Computed values

Within HSE, a neutral missing Au atom (v_Au) (next to 7 Au, 1 Ba and 6 Pd) in BaPd5Au7 intermetallic (space group C2) (26-atom cell) is found to have a D(E) averaged from about 0.4 eV below to about 0.4 eV above E_F of 0.336 states/eV per atom. Within r²SCAN, a neutral missing Sc atom (v_Sc) (next to 4 As and 2 Se) in Sc5As4Se (space group I4/m) (30-atom cell) is found to have a D(E) averaged from about 0.4 eV below to about 0.4 eV above E_F of 0.138 states/eV per atom. P replacing N (P_N) (site 4 of 4) in hafnium titanium nitride (Hf2Ti5N7) (space group R-3m) (4.76% P) was studied in r²SCAN+rVV10, where its D(E) averaged from about 0.4 eV below to about 0.4 eV above E_F equals 0.386 states/eV per atom. VZn2CdGa3 intermetallic (space group C2/m) was studied in HSEsol, where its D(E) averaged from about 0.4 eV below to about 0.4 eV above E_F equals 0.246 states/eV per atom, its G_H equals 59.13 GPa, its E_Hill equals 149.0 GPa, its Poisson's ratio (Voigt–Reuss–Hill average) equals 0.260, its v_L (polycrystal) equals 4.989 km s⁻¹ and its aggregate shear-wave velocity V_S equals 2.841 km s⁻¹.